Computed values

β-Ga2O3, N_O, at the O site with 3 Ga neighbors (average distance 1.91 Å), spin moment 1 μB in the +2 charge state and 0 μB in the +1 charge state, with the +1 charge state in a metastable structure by HISS + one-dimensional multiphonon theory with HSE06 coupling (remark: other routes probably dominate; such values missed their lab check badly, and real capture can be far faster) -> direct NMP electron capture cross section, 300 K, charge state +2 3.6e-16 cm²
beta-Si3N4 [P63/m], Mg on Si's site, net spin 1 μB at charge -1 and 0 μB at charge -2 by r2SCAN + one-dimensional multiphonon theory with HSE06 coupling (remark: from an extrapolated curve; near or past the s-wave limit, so it only shows fast capture; such values missed their lab check badly, and real capture can be far faster) -> σ_p (direct multiphonon, 300 K, q = -2) 1.6e-13 cm²